First-principles data

| compound | symmetry | system | theory | remark | result |
|---|---|---|---|---|---|
| Ca2Pd6Sb3 | P-62m | - | DFT-HSE06 | - | DOS near E<sub>F</sub> (about ±0.4 eV) 0.252 states/eV per atom |
| monoclinic Sr<sub>7</sub>In<sub>3</sub>O<sub>2</sub> | P2/m | - | DFT-PBEsol | - | DOS near E<sub>F</sub> (about ±0.4 eV) 0.484 states/eV per atom |
| orthorhombic Ir<sub>4</sub>Pb<sub>3</sub>Ge | Pmm2 | - | DFT-r2SCAN | - | DOS near E<sub>F</sub> (about ±0.4 eV) 0.385 states/eV per atom |
| tetragonal Ni<sub>4</sub>AgAl<sub>5</sub> | P4/mmm | - | r²SCAN+rVV10 | - | DOS near E<sub>F</sub> (about ±0.4 eV) 0.344 states/eV per atom |
| tetragonal MgPd<sub>4</sub>In<sub>3</sub> | I4/mmm | Cd<sub>Mg</sub> center, 1 of 4 replaced | DFT-r2SCAN | - | DOS near E<sub>F</sub> (about ±0.4 eV) 0.326 states/eV per atom |
| tetragonal CuAl<sub>2</sub>Se<sub>4</sub> | I-42m | S<sub>Se</sub> center, 1 of 20 replaced | DFT-PBEsol | - | DOS near E<sub>F</sub> (about ±0.4 eV) 0.472 states/eV per atom |
| TaCo2Cu | P4/mmm | neutral Ta-on-Co antisite, 32-atom cell | HISS | - | DOS near E<sub>F</sub> (about ±0.4 eV) 0.241 states/eV per atom |
| hexagonal Hf<sub>2</sub>GeN | P6<sub>3</sub>/mmc | - | DFT-PBEsol | - | DOS near E<sub>F</sub> (about ±0.4 eV) 0.375 states/eV per atom |
| orthorhombic TaRhNi<sub>2</sub> | Amm2 | - | DFT-r2SCAN | - | DOS near E<sub>F</sub> (about ±0.4 eV) 0.456 states/eV per atom |
| tetragonal Cu<sub>3</sub>AsTe<sub>4</sub> | I-42m | As<sub>Te</sub> (q = 0) center, 32-site supercell | DFT-PBEsol | - | DOS near E<sub>F</sub> (about ±0.4 eV) 0.433 states/eV per atom |
| tetragonal Mo<sub>5</sub>Ag<sub>2</sub> | I4/mmm | In<sub>Ag</sub> center, 1 of 10 replaced | DFT-r2SCAN | doubtful: the cells may differ in a second way, such as a distortion that only some of them made, so their differences needn't come from the stated change | DOS near E<sub>F</sub> (about ±0.4 eV) 0.676 states/eV per atom |
| L12 FePd<sub>3</sub> | Pm-3m | Na<sub>Pd</sub> center, 1 of 24 replaced | DFT-HSE06 | - | DOS near E<sub>F</sub> (about ±0.4 eV) 0.361 states/eV per atom; spin polarisation near the Fermi level -25.19 %; net spin magnetic moment per cell 35.91 μB; highest spin magnetic moment among all atomic sites 3.858 μB |
| orthorhombic TaNb<sub>2</sub>WP<sub>4</sub> | Pmm2 | Va<sub>Nb</sub> (q = 0) center (site 1 of 2), 32-site supercell | DFT-r2SCAN | doubtful: the average over energy may be far from the value at the Fermi level itself, and can even change the other way | DOS near E<sub>F</sub> (about ±0.4 eV) 0.326 states/eV per atom |
| tetragonal CrMn<sub>2</sub>Ni | P4/mmm | - | optB88-vdW | doubtful | DOS near E<sub>F</sub> (about ±0.4 eV) 1.008 states/eV per atom; highest spin magnetic moment among all atomic sites 2.530 μB |
| ThPtIn | P-62m | neutral Pt-on-Th antisite, 27-atom cell | DFT-HSE06 | - | DOS near E<sub>F</sub> (about ±0.4 eV) 0.442 states/eV per atom |
| tetragonal Hf<sub>3</sub>Ge<sub>2</sub> | P4/mbm | Au<sub>Ge</sub> center, 1 of 12 replaced | DFT (LDA) | - | DOS near E<sub>F</sub> (about ±0.4 eV) 0.710 states/eV per atom |
| monoclinic YAg<sub>5</sub>Al<sub>7</sub> | C2 | Va<sub>Al</sub> (q = 0) center (next to 4 Ag and 6 Al), 26-site supercell | DFT-PBEsol | - | DOS near E<sub>F</sub> (about ±0.4 eV) 0.287 states/eV per atom |
| tetragonal dizirconium silicide | I4/mcm | Ir<sub>Zr</sub> center, 1 of 16 replaced | r²SCAN+rVV10 | - | DOS near E<sub>F</sub> (about ±0.4 eV) 0.545 states/eV per atom |
| Hf3GaN | Cmcm | neutral N vacancy, 30-atom cell | DFT-HSE06 | - | DOS near E<sub>F</sub> (about ±0.4 eV) 0.427 states/eV per atom |
| cubic ScTiMn<sub>4</sub> | F-43m | Zr<sub>Sc</sub> center, 1 of 4 replaced | DFT-r2SCAN | doubtful | DOS near E<sub>F</sub> (about ±0.4 eV) 0.758 states/eV per atom; spin polarisation near the Fermi level 37.05 %; net spin magnetic moment per cell 14.71 μB; highest spin magnetic moment among all atomic sites 1.592 μB |
| hexagonal ZrTiCSe | P6<sub>3</sub>mc | - | DFT (LDA) | - | DOS near E<sub>F</sub> (about ±0.4 eV) 0.295 states/eV per atom |
| rhombohedral VNi<sub>2</sub>Si<sub>3</sub> | R3m | As<sub>Si</sub> center (site 2 of 3), 1 of 12 replaced | AM05 | - | DOS near E<sub>F</sub> (about ±0.4 eV) 0.527 states/eV per atom |
| SnSi5CGe5 | Pmm2 | - | HSEsol | - | DOS near E<sub>F</sub> (about ±0.4 eV) 0.069 states/eV per atom |
| C15b MgCu<sub>4</sub>Sn | - | Zn<sub>Sn</sub> center, 1 of 4 replaced | DFT-PBEsol | - | DOS near E<sub>F</sub> (about ±0.4 eV) 0.332 states/eV per atom |
| tetragonal Nb<sub>5</sub>Se<sub>4</sub> | I4/m | Pt<sub>Nb</sub> center (12-fold site), doped with 6.67% platinum | DFT-HSE06 | - | DOS near E<sub>F</sub> (about ±0.4 eV) 0.397 states/eV per atom |
| orthorhombic Zr<sub>3</sub>AlN | Cmcm | - | optB86b-vdW | - | DOS near E<sub>F</sub> (about ±0.4 eV) 0.624 states/eV per atom |
| wolfram | - | - | DFT-r2SCAN | - | DOS near E<sub>F</sub> (about ±0.4 eV) 0.473 states/eV per atom |
| tetragonal HfNi<sub>2</sub>Si<sub>2</sub> | I4/mmm | Pd<sub>Si</sub> center, doped with 5.56% palladium | DFT-HSE06 | - | DOS near E<sub>F</sub> (about ±0.4 eV) 0.386 states/eV per atom |
| orthorhombic CaIr<sub>2</sub>Sn<sub>2</sub> | Cmme | Sr<sub>Ca</sub> center, 1 of 6 replaced | DFT-r2SCAN | - | DOS near E<sub>F</sub> (about ±0.4 eV) 0.452 states/eV per atom |
| B2 zirconium cobalt | - | - | BEEF-vdW | not the ground state | DOS near E<sub>F</sub> (about ±0.4 eV) 0.982 states/eV per atom; spin polarisation near the Fermi level 16.86 %; highest spin magnetic moment among all atomic sites 1.107 μB |
| orthorhombic HfTi<sub>3</sub>N | Pmn2<sub>1</sub> | - | DFT-HSE06 | - | DOS near E<sub>F</sub> (about ±0.4 eV) 0.429 states/eV per atom |
| Sc6SiTe5 | C2/m | - | DFT-PBEsol | - | DOS near E<sub>F</sub> (about ±0.4 eV) 0.523 states/eV per atom |